DFT results

## wet-etch scission of the Si-O bond in the silicon oxynitride cluster Si(NH₂)(OH)₂-OSiH₃ by HF plus H₃PO₄, 3 more waters included explicitly, 1 mol dm⁻³ etchant with its components already associated, proceeds associatively
PBE0-D3(BJ)/SMD//B3LYP-D4 results
remark: this method missed its lab check
free energy of the pre-reaction complex with respect to the isolated reactants at 25 °C: -13.3 kJ/mol
Gibbs free energy change at 25 °C from the separated reactants to transition state 1 (Si-F bond-forming step): 12.3 kJ/mol
Gibbs free energy of the intermediate (adduct) relative to the separated reactants at 25 °C: -30.2 kJ/mol
Gibbs free energy of TS2 (Si–O bond cleavage with 2 H transfers) relative to the separated reactants at 25 °C: 16.8 kJ/mol
Gibbs free energy of the product complex relative to the separated reactants at 25 °C: 1.6 kJ/mol

## N-vacancy–2F complex near the interface of an Al₂O₃ overlayer on GaN(0001), N-face GaN(0001̄)/Al₂O₃, interface no. 2, 0.9 Å on the GaN side
HISS results
remark: one site in one model; includes a wider rearrangement of the stack; its depth differs with its charge; not checked against measurements
energy change upon passivation, with atoms supplied by or released as F₂ molecules and the Fermi energy at the center of the GaN bandgap (negative when exothermic): -7.91 eV
passivation reaction energy (negative if exothermic) from 2 HF, releasing H2 (Fermi level at mid-gap of GaN): -1.83 eV

## Zr–O bond cleavage by F⁻ in the zirconium silicate cluster model ZrF₃-OSi(OH)₃ in aqueous solution, explicit solvation by 3 further H2O, 1 mol dm⁻³ etchant, mechanism in which the metal first coordinates the new ligand
ωB97M-V/SMD//B3LYP-D4 results
remark: this method missed its lab check; includes the metal's uptake of water; the metal may hold too few waters; forms with a further bridge, which can be much lower, were left out
electronic energy change on forming the reactant complex from the isolated reactants: -169.5 kJ/mol
TS1 electronic energy relative to the free reactants (Zr-F bond forms): -142.5 kJ/mol
ΔE_elec(separated reactants → IM1, bond unbroken, new metal-bound group other than H2O): -194.2 kJ/mol
ΔE_elec of transition state TS2 (2-fold H transfer) vs. separated reactants: -140.4 kJ/mol
electronic energy of the second intermediate (bond intact, new non-water ligand on the metal) relative to separated reactants: -160.0 kJ/mol
ΔE_elec of the product complex vs. separated reactants: -167.4 kJ/mol

## Ge–O bond cleavage in GeF₃-OSiH₃ (a cluster model of SiGe oxide) by HF and H₃O⁺ in aqueous solution, 3 more waters included explicitly, 1 mol dm⁻³ etchant with its components already associated, proceeds associatively
PBE0-D3(BJ)/SMD//B3LYP-D4 results
remark: this method missed its lab check; the vibrations don't confirm a saddle
Gibbs free energy barrier at 25 °C (largest rise from the reactants or any preceding minimum): 34.8 kJ/mol
per-bond log10 TST rate (rate in s⁻¹) for 1 M preassociated etchant at T = 25 °C: 6.7

## In(C₂H₃N₃)₂(OH)(H₂O)₃²⁺ (aq), octahedral, singlet, ligand bound by 2 ring N, protonated at ring N ×2; ligand, in any protonation state: 1,2,4-triazole
B3LYP-D4/C-PCM with no outer waters results
largest harmonic vibrational wave number ν̃: 3806 cm^-1

## Al₃Ir (P6₃/mmc), freestanding 0.39-nm-thick (0001)-oriented thin film, atomic layers: 3, termination: Al on both faces, as-cut spacing to next Al/Ir layer: 1.32 Å
RPBE on rescaled r2SCAN geometries results
remark: run without spin, though it may be magnetic
density of states at the Fermi level: 1.88 states/(eV atom)

## baddeleyite-type HfO₂, sulfur-for-oxygen substitution complexed with an indium-for-hafnium substitution (S_O–In_Hf), charge 0, spin 1/2, on the O site with 3 Hf at a mean 2.08 Å, about C1 symmetry, nucleus: S with 1 In at 2.36 Å, 2 O at 2.36 to 2.62 Å and 3 Hf at 2.46 to 2.84 Å, part of the defect and with the most spin
r2SCAN on HSE06 geometries results
remark: this charge is never the stable one
³³S quadrupolar coupling constant C_Q: -27.3 MHz
atomic spin population (Voronoi partitioning): 0.464 electrons

## fourth intermediate in the aqueous cleavage of the Si-N bond of Si(NH2)2(OH)-NHSiH3 (a cluster model of silicon nitride) by H3PO4, 3 further explicit waters, etchant at 1 mol/L, associative path; at this point: adduct
B3LYP-D4/C-PCM results
Si-N bond distance (bond to the leaving group): 1.938 angstrom

## Fe at the Cu(111)/TiN(111) coincidence interface with Ti-terminated TiN, substituting on the most open Cu site, one solute atom per 0.66 nm², matched at 4:3 surface cells, rotated by 30°, TiN strained by -2.4% and -2.4%
DFT-r2SCAN results
remark: not checked against measurements; an idealized interface, with no sites tried inside the TiN
impurity segregation energy with respect to the substitutional position in bulk Cu (negative = attractive): -0.35 eV

## interstitial N at the coincidence interface of Si-terminated CoSi2(111) with N-terminated wurtzite AlN(000-1), one solute atom per 1.10 nm², matched at 9:13 surface cells, rotated by 13.9°, AlN strained by 0.7% and 0.7%
RPBE results
remark: not checked against measurements; an idealized interface, with no sites tried inside the AlN
segregation energy from its most stable form, which pushes one Co off its site into an interstice, in bulk CoSi2 (negative if bound) (most stable site): -2.29 eV

## the reaction Ru(C2H5)Cp(CO)2* → Ru(C2H5)(CO)2* + (Cp)* on Ru(10-15) precovered with 1.8 (Cp) per nm², 1.69 nm² cell
RPBE//rev-vdW-DF2 results
remark: the barrier may be far too high, as the path may not begin at the reactant's lowest pose; DFT didn't follow the whole path
forward activation barrier from the adsorbed reactant: 2.07 eV
transition-state level on the energy profile, with the gas-phase reactant as zero: 1.53 eV

## Pt2Si (I4/mmm), free-standing 1.65 nm thick (101) film, 15 atomic layers, both faces Pt-terminated and cut 0.82 Å above the next Si layer, 300 K, current along [010]
PBEsol + non-self-consistent spin-orbit coupling on rescaled r2SCAN geometries results
remark: not checked against measurements
ballistic conductance per unit width G/W: 9.55 G₀/nm
ballistic electrical conductance divided by cross-section area: 0.451 ×10¹⁵ S/m²
ballistic conductance per area normalized to the bulk value: 0.939
conductivity relative to bulk at the same constant relaxation time: 0.707

## β-Si3N4(0001) with 6.0 NH2 and 6.0 NH per nm², band of the bend of NH bonded to two Si (the 2nd highest in wavenumber of 4 such; one mode per cell) at the reacting site after the step N-H* + SiCl4 → N-SiCl3* + HCl, 1.5 nm² cell
rev-vdW-DF2 results
remark: such values missed their lab check in r2SCAN+rVV10; the product may have lower forms
ω_harm: 1201 cm^-1

## monoclinic ZrO₂, iridium-for-zirconium substitution (Ir_Zr), charge 0, spin 1/2, about C1 symmetry, nucleus: Zr with 7 O at 2.05 to 2.26 Å, 3.2 Å from the atom with the most spin
r2SCAN on HSE06 geometries results
remark: not checked against measurements
e²qQ/h (⁹¹Zr): -19.4 MHz

## bare Pd(111), C atom (bonded to O and 2 C, and to Pd of the surface; C-O 1.35 Å, C-C 1.43 to 1.52 Å, C-surface Pd 2.16 Å) of intact adsorbed hexafluoroacetylacetone (enol), coverage 0.95 per nm²
r2SCAN ΔSCF on r2SCAN+rVV10 geometries results
remark: its lab check passed, but had no case like this
C 1s core-level binding energy (CLBE, Fermi-level reference, aligned to one measured peak): 285.93 eV

## rhombohedral LaAlO₃ (R3̄c), nitrogen-for-oxygen substitution complexed with a hafnium-for-aluminum substitution (N_O–Hf_Al), charge state +2
DFT-r2SCAN results
Bader partial charge q on one oxygen atom lying 4.6 Å from the defect center: -1.57 e
Bader partial charge q on one oxygen atom lying 5.6 Å from the defect center: -1.55 e

## pristine NiAl(110) after an uptake of 4.3 Cl atoms nm⁻², recoil ejection of Cl from the surface, kick along the outward normal to the Cl atom, which has 1 Cl-Ni and 1 Cl-Al bonds to the surface and is outermost, 0.92 nm² cell at 0 K, one trajectory after a recoil of 4.006 eV
r2SCAN molecular dynamics results
peak pull-back force F_max(Cl): 1.77 eV/Å
height gained by the chlorine atom at the force maximum: 0.67 angstrom
emission angle with respect to the normal at the moment the chlorine escapes the surface: 12 °
kinetic energy of Cl parallel to the surface at the moment of escape: 0.04 eV
kinetic energy in the slab upon escape of the chlorine atom: 0.22 eV
displacement of the most displaced slab atom as the chlorine atom clears the surface: 0.28 angstrom

## a 5-atom Bi cluster on Mo(110), with half a layer of O in threefold hollows (2×1), unreacted with the surface
r2SCAN+rVV10 results
remark: this method missed its lab check; a larger cell may hold a lower, longer shape; rests on an intact structure that is metastable against reacting with the surface; the flat form isn't level
relative energy of the upright or heaped isomer with respect to the flat-lying isomer: 0.14 eV

## 2H-MoTe₂ (space group P63/mmc) with Zr replacing 4.17% of the Mo atoms (5.4×10²⁰ cm⁻³), bulk vdW solid, neutral dopant array, undoped-host lattice parameters from r2SCAN+rVV10, site point group mm2, SOC off
TASK on r2SCAN+rVV10 geometries results
remark: not checked against measurements; another form is close in energy, and other methods may prefer it
VBM energy of the doped crystal relative to the pristine VBM, after alignment at the host cores: 0.095 eV
spectral weight retained by the valence band edge: 70 %
Zr share of the VB edge: 3.0 %
minority-minus-majority spin splitting of the valence band maximum (VBM): 0.203 eV
CBM shift upon doping, with host-core alignment: 0.025 eV
spectral weight retained by the conduction band edge: 91 %

## Ta/N co-doped Hf₀.₅Zr₀.₅O₂ (antipolar o-phase, Pbca, 12.5% Ta on cation sites, 6.25% N on anion sites), zero stress, one Hf₁₄Zr₁₄Ta₄O₆₀N₄ special quasirandom structure (SQS)
DFT-r2SCAN results
remark: not checked against measurements
calculated electronic band gap (counting any defect levels): 3.3 eV

## amorphous In-Ga-Zn-O (In:Ga:Zn = 3:2:1), In atom (with a share of the trapped electrons; neighbours O at 2.10, 2.20 and 2.21 Å; nearest metal Ga at 2.74 Å; 2.1 Å from the defect) at an O vacancy holding one H (charge -1; as H on metal; the missing O was bonded to 2 In and 2 Ga; nearest metals Ga at 1.6 Å, In at 2.1 Å, Ga at 2.2 Å, In at 2.8 Å and Zn at 3.4 Å)
HSE06 ΔSCF on r2SCAN geometries results
remark: not checked against measurements; a learned potential made the glass; it may ionize in a larger cell; metals trap two of the electrons, and in HSE06 such forms are almost never as stable as charge +1; without the cell's charged background, about 0.2 eV higher per unit of positive charge
In 3d BE shift vs. mean In BE of the defect-free film: -0.37 eV

## Si₀.₅Ge₀.₅(100)-2×1:H (one per dimer atom) after H→Cl exchange at 4.9 per nm², recoil ejection of GeCl from the surface, kick along the outward normal to the group GeCl as a whole, which has 2 Ge-Si and 1 Ge-Ge bonds to the surface and whose Ge lies 2.10 Å below the highest atom, 1.22 nm² cell at 0 K, one trajectory after a recoil of 7.221 eV
r2SCAN molecular dynamics results
magnetic moment summed over the atomic spheres of the GeCl at 16.19 fs: 0.00 Bohr magnetons
magnetic moment summed over the atomic spheres of the GeCl at 31.59 fs: 0.00 Bohr magnetons
magnetic moment summed over the atomic spheres of the GeCl at 51.39 fs: 0.00 Bohr magnetons
magnetic moment summed over the atomic spheres of the GeCl at 75.59 fs: 0.09 Bohr magnetons
magnetic moment summed over the atomic spheres of the GeCl at 104.19 fs: 0.00 Bohr magnetons
magnetic moment summed over the atomic spheres of the GeCl at 139.39 fs: 0.00 Bohr magnetons

## c-In₂O₃, zinc-for-indium substitution complexed with a zinc-for-indium substitution (Zn_In–Zn_In), charge state 0, at the In site coordinated by 6 O at 2.13–2.23 Å
DFT-r2SCAN results
remark: such values missed their lab check
initial-state O 1s core-level binding energy shift relative to the pristine crystal for an atom 1.1 Å from the defect center: -0.33 eV
initial-state O 1s core-level binding energy shift relative to the pristine crystal for an atom 2.1 Å from the defect center: 1.93 eV
initial-state O 1s core-level binding energy shift relative to the pristine crystal for an atom 2.6 Å from the defect center: -0.34 eV
initial-state O 1s core-level binding-energy shift relative to the perfect crystal (single atom 2.8 Å from the defect center, lower value of the 2 inequivalent sites at that distance): -0.41 eV
initial-state O 1s core-level binding energy shift relative to the pristine crystal for an atom 2.8 Å from the defect center (higher value of 2 inequivalent site types at that distance): 0.02 eV
initial-state O 1s core-level binding energy shift relative to the pristine crystal for an atom 3.0 Å from the defect center: -0.31 eV

## a-Ga-Zn-O (cation ratio Ga:Zn = 1:5), O atom (bonded to 1 Ga and 3 Zn; 2.63 Å from the defect) at an O vacancy with one H 2.1 Å away (charge -1; as H on metal; the missing O was bonded to 1 Ga and 2 Zn; the metals nearest to the vacant site are Ga at 1.4 Å, Zn at 1.7 Å, Zn at 1.7 Å, Zn at 2.9 Å and Ga at 3.2 Å)
DFT-r2SCAN results
remark: not checked against measurements; a learned potential made the glass; metals trap two of the electrons, and in HSE06 such forms are almost never as stable as charge +1; without the cell's charged background, about 0.2 eV higher per unit of positive charge; with the core hole its sign may differ
initial-state O 1s core-level shift (CLS) from the mean O binding energy in the defect-free film: 0.08 eV
O 1s binding energy shift in the initial-state approximation, relative to the same atom without the defect: -0.20 eV

## NO adsorbed on bare θ-TaN(0001), ending in Ta, coverage 1.12 per nm², intact
r2SCAN+rVV10 results
remark: this method missed its lab check; the surface is metastable, as it has a lower form; at best metastable, as a reacted form is lower in r2SCAN+rVV10
adsorbate binding energy E_b (more negative = stronger binding): -4.97 eV

## threefold-coordinated Si atom (O_3≡Si•) near the interface of SiO₂ on Si(001) (model 2), 2.6 Å into the amorphous SiO2 from interface 1, total charge +1, reaction: Si-H → bare Si + H on a nearby anion
HISS results
remark: one path at one site in one model; the products have a lower arrangement; the same calculation in HSE06 missed its lab check
back-reaction barrier, E_b,rev: 0.99 eV

## Al(111) surface, no adsorbates or surface termination groups, reaction AlMe2* → AlMe* + Me* (further dissociation; following AlMe3 → AlMe2* + Me*; the grafted Al is bonded to two Al of the surface), surface cell area 1.10 nm²
RPBE//r2SCAN+rVV10 results
remark: not checked against measurements
Δ_rE: 0.21 eV

## gas-phase ion-pair formation e⁻ + PMe2(SiMe3) → PMe2⁻ + SiMe3⁺ + e⁻
PBE0-D3(BJ)//ωB97X-D3(BJ) results
remark: not checked against measurements
thermochemical threshold at 0 K: 8.72 eV

## a-Si₂N₂O slab carrying 1.7 NH₂, 3.4 OH and 3.4 NH per nm² of surface, etch step (*N)(*O)2SiF + HF(g) + NH3(g) → (*N)(*O)SiF2 + *OH + NH3(g) (HF breaking the Si-O back bond, with NH3 as the proton's relay), reacting Si with initial Si–F 1.59 Å, Si–O 1.62 and 1.62 Å and Si–N 1.70 Å, 1.62 Å bond cleaved, 1.18 nm² supercell
r2SCAN+rVV10 results
remark: one patch of a glass that a learned potential made; one site of one small amorphous model; the saddle covers only a later part of the step; the surface is metastable, as it has a lower form
Si-F distance at the transition state (a bond that the reaction forms): 1.60 Å
N-H distance at the transition state (a bond that the reaction forms): 1.01 Å
O-H distance at the transition state (a bond that the reaction forms): 1.02 Å
scissile F–H bond length in the transition structure: 2.28 angstrom
scissile N–H bond length in the transition structure: 1.71 angstrom
scissile Si–O bond length in the transition structure: 2.05 angstrom

## reaction IrCp(CO)* → Ir(Cp)* + CO* on Ir(100)
harmonic transition-state theory on RPBE//rev-vdW-DF2 results
remark: an adsorbate's ring lies on the surface, and has nearly left its metal; an earlier saddle may be higher
log10 of the forward rate constant in s⁻¹ at 200 °C: 4.8
log10 of the forward rate constant in s⁻¹ at 300 °C: 6.1
log10 of the forward rate constant in s⁻¹ at 400 °C: 6.9

## Mo-substituted rutile GeO₂ (P42/mnm) ([Mo] = 2.2×10²¹ cm⁻³, 6.25% of Ge sites), periodic dopants in charge state q = 0, undoped lattice parameters from r2SCAN, w/o SOC
HSE06 on r2SCAN geometries results
remark: not checked against measurements
molybdenum character of the conduction band edge: 0.8 %
conduction band edge spin splitting (minority minus majority): 0.022 eV

## Ca/Ta-codoped HfO₂ in the antipolar Pbca phase, 3.12 cation% Ca and 6.25 cation% Ta, zero stress, one Hf₂₉Ta₂CaO₆₄ special quasirandom structure (SQS)
r2SCAN+rVV10 results
effective coordination of O atoms: 3.4
average bond distance of O to its bonded neighbors: 2.126 angstrom